{"compound": "ordered Hf0.5Ti0.5O2", "space_group": "P1, #1", "method": "r2SCAN", "largest Pockels coefficient [pm/V]": 4.20, "largest n3r [pm/V]": 47.1, "largest n3r over the permittivity along the field [pm/V]": 1.97}
{"compound": "LiBaAs", "space_group": "P-6m2, #187", "method": "r2SCAN and r2SCAN+rVV10", "largest Pockels coefficient [pm/V]": 5.79, "largest n3r [pm/V]": 115, "largest n3r over the permittivity along the field [pm/V]": 8.41}
{"compound": "CaSnTeO6", "space_group": "P312, #149", "method": "r2SCAN", "largest Pockels coefficient [pm/V]": 0.10, "largest n3r [pm/V]": 0.63, "largest n3r over the permittivity along the field [pm/V]": 0.06}
{"compound": "rhombohedral BiAlO3", "method": "r2SCAN", "largest Pockels coefficient [pm/V]": 21.1, "largest n3r [pm/V]": 265, "largest n3r over the permittivity along the field [pm/V]": 6.43}
{"compound": "Ca7H12Cl2", "space_group": "P-6, #174", "method": "r2SCAN", "largest Pockels coefficient [pm/V]": 0.12, "largest n3r [pm/V]": 0.94, "largest n3r over the permittivity along the field [pm/V]": 0.09}
{"compound": "STAS (Sr3Al3TaSi2O14)", "method": "r2SCAN", "largest Pockels coefficient [pm/V]": 0.71, "largest n3r [pm/V]": 3.70, "largest n3r over the permittivity along the field [pm/V]": 0.37}
{"compound": "Zn2InPN4", "space_group": "Pmn21", "method": "r2SCAN", "largest Pockels coefficient [pm/V]": 0.69, "largest n3r [pm/V]": 8.95, "largest n3r over the permittivity along the field [pm/V]": 0.79}
{"compound": "SrCu2SiS4", "space_group": "I-42m", "method": "r2SCAN", "largest Pockels coefficient [pm/V]": 1.73, "largest n3r [pm/V]": 26.3, "largest n3r over the permittivity along the field [pm/V]": 2.60}